crystal; case; theory; remark; mean number of Ru neighbours of Ru; mean number of Ta neighbours of Ru; mean number of Ru neighbours of Ta; mean number of Ta neighbours of Ta
amorphous Ru70Ta30; spin-restricted, neighbours counted up to 0.45 Å beyond the summed covalent radii; r2SCAN; a learned potential made the glass; 7.79; 4.54; 10.60; 3.67